crystal & case & method & remark & result \\
\hline
a-InGaZnO$_4$ (low density, 5.53 g/cc) & O atom (bonded to 1 In, 2 Ga and 1 Zn; 3.44 Å from the defect) at interstitial H (charge -1; as a hydroxyl; nearest metals In at 2.5 Å, Ga at 2.6 Å, In at 2.8 Å, In at 2.8 Å and Zn at 2.9 Å) & HSE06 on r2SCAN geometries & such values missed their lab check; a learned potential made the glass; it may ionize in a larger cell; metals trap two of the electrons, and in HSE06 such forms are almost never as stable as charge +1 & ¹⁷O C_Q 3.77 MHz \\
In-Ga-Zn oxide (amorphous, 2:1:1 metal atomic ratio) & O atom (bonded to 3 In and 1 Zn; 3.24 Å from the defect) at interstitial H (charge -1; as a hydroxyl; nearest metals Ga at 2.4 Å, In at 2.5 Å, In at 2.6 Å, Zn at 2.7 Å and In at 3.0 Å) & HSE06 on r2SCAN geometries & such values missed their lab check; a learned potential made the glass; it may ionize in a larger cell; metals trap two of the electrons, and in HSE06 such forms are almost never as stable as charge +1 & ¹⁷O C_Q 1.93 MHz \\
amorphous In-Ga-Zn oxide (In:Ga:Zn = 2:2:1) & O atom (bonded to 1 In, 2 Ga and 1 Zn at 1.88 to 2.10 Å), defect-free, quenched sample 7 & LAK on r2SCAN geometries & such values missed their lab check; a learned potential made the glass & ¹⁷O C_Q 3.82 MHz \\
a-In-Ga-O (cation ratio In:Ga = 1:5) & O atom (bonded to 2 In and 2 Ga; 3.97 Å from the defect) at interstitial H (charge -1; as H on metal; nearest metals Ga at 1.7 Å, In at 2.3 Å, Ga at 2.5 Å, In at 2.8 Å and In at 3.1 Å) & r²SCAN & such values missed their lab check; a learned potential made the glass; usually not the lowest form at this charge & ¹⁷O C_Q -3.00 MHz; electric-field-gradient (EFG) asymmetry η 0.86 \\
a-In-Ga-O (cation ratio In:Ga = 2:1) & O atom (bonded to 1 In and 2 Ga; 3.11 Å from the defect) at interstitial H (charge +1; as a hydroxyl; nearest metals Ga at 2.4 Å, In at 2.7 Å, Ga at 2.8 Å, Ga at 3.0 Å and In at 3.2 Å) & LAK on r2SCAN geometries & such values missed their lab check; a learned potential made the glass & ¹⁷O C_Q 2.14 MHz \\
In-Ga-Zn oxide (amorphous, 1:3:6 metal atomic ratio) & O atom (of a hydroxyl; neighbours Zn at 1.94 Å (which has 4 O), Zn at 2.07 Å (3 O), Ga at 2.34 Å (5 O); H at 0.979 Å; 0.98 Å from the defect) at interstitial H (charge -1; as a hydroxyl; nearest metals Zn at 2.4 Å, Zn at 2.5 Å, Ga at 2.8 Å, Ga at 2.9 Å and Zn at 2.9 Å) & HSE06 on r2SCAN geometries & such values missed their lab check; a learned potential made the glass; it may ionize in a larger cell; metals trap two of the electrons, and in HSE06 such forms are almost never as stable as charge +1 & ¹⁷O C_Q -5.32 MHz; electric-field-gradient (EFG) asymmetry η 0.52 \\
amorphous In-Ga-Zn oxide (In:Ga:Zn = 3:1:2) & O atom (bonded to 1 In, 1 Ga and 1 Zn at 1.83 to 2.30 Å), defect-free, quenched sample 6 & LAK on r2SCAN geometries & such values missed their lab check; a learned potential made the glass & ¹⁷O C_Q 2.59 MHz \\
amorphous In-Ga oxide (In:Ga = 1:2) & O atom (bonded to 2 In and 1 Ga; 1.61 Å from the defect) at interstitial H (charge +1; as a hydroxyl; nearest metals Ga at 2.5 Å, In at 2.6 Å, In at 2.6 Å, In at 2.9 Å and In at 2.9 Å) & HSE06 on r2SCAN geometries & such values missed their lab check; a learned potential made the glass; includes a lasting rearrangement of the glass & ¹⁷O C_Q 4.64 MHz \\
a-In-Ga-O (cation ratio In:Ga = 1:1) & O atom (bonded to 2 In and 1 Ga; 3.98 Å from the defect) at interstitial H (charge +1; as a hydroxyl; nearest metals Ga at 2.5 Å, Ga at 2.6 Å, In at 2.7 Å, In at 3.0 Å and In at 3.0 Å) & LAK on r2SCAN geometries & such values missed their lab check; a learned potential made the glass & ¹⁷O C_Q 4.37 MHz \\
In-Ga-Zn oxide (amorphous, 5:1:6 metal atomic ratio) & O atom (bonded to 2 In and 2 Zn; 3.64 Å from the defect) (the lower in coupling of 2 such) at an O vacancy holding one H (charge -1; as H on metal; the missing O was bonded to 1 In, 1 Ga and 1 Zn; nearest metals In at 1.7 Å, In at 2.0 Å, In at 2.3 Å, Zn at 2.3 Å and Zn at 3.7 Å) & HSE06 on r2SCAN geometries & such values missed their lab check; a learned potential made the glass; the structure isn't a minimum in HSE06; metals trap two of the electrons, and in HSE06 such forms are almost never as stable as charge +1 & ¹⁷O C_Q -3.54 MHz \\
a-In-Zn-O (cation ratio In:Zn = 1:3) & O atom (bonded to 1 In and 3 Zn; to 1 In and 4 Zn without the defect; 3.40 Å from the defect) at interstitial H (charge +1; as a hydroxyl; nearest metals Zn at 2.3 Å, Zn at 2.3 Å, Zn at 2.5 Å, Zn at 2.5 Å and In at 2.6 Å) & LAK on r2SCAN geometries & such values missed their lab check; a learned potential made the glass & ¹⁷O C_Q -2.14 MHz \\
In-Ga-Zn oxide (amorphous, 3:1:1 metal atomic ratio) & O atom (bonded to 3 In and 1 Zn; 3.21 Å from the defect) at an O vacancy holding one H (charge +1; as H on metal; the missing O was bonded to 3 In; nearest metals In at 2.0 Å, In at 2.1 Å, In at 2.2 Å, In at 3.2 Å and Ga at 3.6 Å) & HSE06 on r2SCAN geometries & such values missed their lab check; a learned potential made the glass & ¹⁷O C_Q 2.18 MHz \\
In-Ga-Zn oxide (amorphous, 1:1:2 metal atomic ratio) & O atom (bonded to 2 In and 1 Zn at 1.92 to 2.08 Å), no defects, quench #3 & r2SCAN with semicore states & such values missed their lab check; a learned potential made the glass & ¹⁷O C_Q 4.63 MHz \\
In-Ga-Zn oxide (amorphous, 1:1:4 metal atomic ratio) & O atom (bonded to 1 In and 3 Zn at 1.95 to 2.12 Å), no defects, quench #4 & LAK on r2SCAN geometries & such values missed their lab check; a learned potential made the glass & ¹⁷O C_Q 1.20 MHz \\
amorphous In-Zn oxide (In:Zn = 1:1) & O atom (bonded to 2 In and 2 Zn; 3.85 Å from the defect) at interstitial H (charge -1; as H on metal; nearest metals Zn at 1.7 Å, In at 1.8 Å, Zn at 2.5 Å, In at 2.8 Å and Zn at 3.3 Å) & HSE06 on r2SCAN geometries & such values missed their lab check; a learned potential made the glass; usually not the lowest form at this charge & ¹⁷O C_Q -2.76 MHz \\
a-In-Zn-O (cation ratio In:Zn = 2:1) & O atom (bonded to 3 In at 2.03 to 2.13 Å), no defects, quench #1 & LAK on r2SCAN geometries & such values missed their lab check; a learned potential made the glass & ¹⁷O C_Q 3.40 MHz \\
In-Ga-Zn oxide (amorphous, 2:1:2 metal atomic ratio) & O atom (bonded to 2 In and 1 Ga at 1.88 to 2.12 Å), no defects, quench #2 & r2SCAN with semicore states & such values missed their lab check; a learned potential made the glass & ¹⁷O C_Q 5.22 MHz \\
a-Ga-Zn-O (cation ratio Ga:Zn = 5:1) & O atom (bonded to 3 Ga; 2.08 Å from the defect) at interstitial H (charge -1; as a hydroxyl; nearest metals Ga at 2.6 Å, Zn at 2.7 Å, Ga at 3.1 Å, Ga at 3.2 Å and Ga at 3.3 Å) & LAK on r2SCAN geometries & such values missed their lab check; a learned potential made the glass; metals trap two of the electrons, and in HSE06 such forms are almost never as stable as charge +1; includes a lasting rearrangement of the glass & ¹⁷O C_Q 2.66 MHz \\
amorphous Ga-Zn oxide (Ga:Zn = 1:5) & O atom (bonded to 1 Ga and 3 Zn at 1.87 to 2.06 Å) (the higher in coupling of 2 such), defect-free, quenched sample 1 & r²SCAN & such values missed their lab check; a learned potential made the glass & ¹⁷O C_Q 2.19 MHz; electric-field-gradient (EFG) asymmetry η 0.63 \\
In-Ga-Zn oxide (amorphous, 1:2:1 metal atomic ratio) & O atom (bonded to 2 Ga and 1 Zn; 2.70 Å from the defect) at an O vacancy (charge +2; the missing O was bonded to 1 In and 2 Ga; nearest metals In at 1.8 Å, Ga at 2.1 Å, Ga at 2.9 Å, Zn at 3.2 Å and Ga at 3.3 Å) & r²SCAN & such values missed their lab check; a learned potential made the glass & ¹⁷O C_Q 5.34 MHz; electric-field-gradient (EFG) asymmetry η 0.50 \\
amorphous In-Ga-Zn oxide (In:Ga:Zn = 1:3:2) & O atom (bonded to 2 In and 1 Ga; 2.90 Å from the defect) at an O vacancy holding two H (charge +2; as one H on metal and a hydroxyl; the missing O was bonded to 2 In and 1 Ga; nearest metals Ga at 1.9 Å, In at 2.1 Å, In at 2.2 Å, Ga at 3.2 Å and Ga at 3.2 Å) & r²SCAN & such values missed their lab check; a learned potential made the glass & ¹⁷O C_Q 5.03 MHz; electric-field-gradient (EFG) asymmetry η 0.45 \\
amorphous In$_2$O$_3$ & O atom (bonded to 4 In at 2.11 to 2.28 Å), no defects, quench #2 & r²SCAN & such values missed their lab check; a learned potential made the glass & ¹⁷O C_Q 1.87 MHz; electric-field-gradient (EFG) asymmetry η 0.74 \\
a-Ga-Zn-O (cation ratio Ga:Zn = 1:2) & O atom (bonded to 1 Ga and 2 Zn; 3.89 Å from the defect) at an O vacancy holding one H (charge +1; as H on metal; the missing O was bonded to 2 Ga and 1 Zn; nearest metals Ga at 1.7 Å, Zn at 2.9 Å, Ga at 3.0 Å, Zn at 3.4 Å and Zn at 3.4 Å) & LAK on r2SCAN geometries & such values missed their lab check; a learned potential made the glass & ¹⁷O C_Q 4.77 MHz \\
In-Ga-Zn oxide (amorphous, 10:1:1 metal atomic ratio) & O atom (bonded to 3 In and 1 Zn; 2.84 Å from the defect) at interstitial H (charge +1; as a hydroxyl; nearest metals Zn at 2.4 Å, In at 2.6 Å, Ga at 2.6 Å, In at 2.7 Å and In at 2.8 Å) & r²SCAN & such values missed their lab check; a learned potential made the glass & ¹⁷O C_Q -1.25 MHz; electric-field-gradient (EFG) asymmetry η 0.41 \\